Calculated properties

| crystal | symmetry | functional | remark | calculated band gap [eV] |
|---|---|---|---|---|
| monoclinic ErCl3 | C2/m | BEEF-vdW | 4f levels left out | 5.03 |
| orthorhombic MgB4 | Pnma | B3LYP | - | 1.13 |